Crystal; Symmetry; System; expt.; Theory; Calculated bandgap energy [eV]
EuI2; Pnma, #62; (001)-oriented surface, thickness t = 8.2 Å; -; r²SCAN; 0.96
3R-WSe2; R3m; -; WSe2 (layer-type, P63/mmc): band gap = 1.2 eV; LDA; 0.97
InBi; F-43m; -; -; LAK; 0.00
Ge3AsP2; C2/m, #12; -; -; HSE06+D3(BJ); 1.09
Sr2Ca2Pt2Pd; R3m, #160; -; -; HISS+SOC; 0.00
YPt2GaSi; P4/nmm; (100) surface, 8.3 Å film; -; r²SCAN; 0.00
Ni3Sn2Sb; Cmcm, #63; (110)-oriented surface, thickness t = 5.9 Å; -; PBEsol; 0.00
SrSnSe3; C2, #5; -; -; HSE06; 0.00